DFT results

We ran PBE+D3(BJ) on a sheet of W3S5Te in Cm, monoclinic (2 layers) and found that its mean distance to the nearest neighbour is 2.439 Å, its height between the outermost atoms is 9.969 Å and its mean spacing of the layers is 6.392 Å.

We ran DFT (r2SCAN) on hexagonal diamond tin (0001) (15.1 Å film, hydrogen-capped) and found that its surface energy relative to the bulk and H2 molecules is 0.400 J/m².